First-principles data

When an In atom (bonded to 6 O; 2.78 Å from the defect) at interstitial H (charge -1; as a hydroxyl; nearest metals Ga at 2.7 Å, In at 2.8 Å, In at 2.8 Å, Zn at 2.9 Å and In at 2.9 Å) in InGaZnO4 in the amorphous phase is calculated with r2SCAN meta-GGA (remark: such values missed their lab check, which had only other elements; a learned potential made the glass; it may ionize in a larger cell; metals trap two of the electrons, and in HSE06 such forms are almost never as stable as charge +1), the nuclear quadrupole interaction constant C_Q(¹¹⁵In) is 138 MHz and the η (EFG) is 0.61.